{"compound": "Ga2Ti2Sn2O9 (gallium titanium tin oxide)", "space_group": "P21, no. 4", "method": "r2SCAN", "E_form [eV atom⁻¹]": -2.35}
{"compound": "LaCo2P4 (lanthanum cobalt phosphide)", "space_group": "I4/mmm, no. 139", "method": "PBEsol", "shear elastic modulus [GPa]": 65, "tensile modulus [GPa]": 170}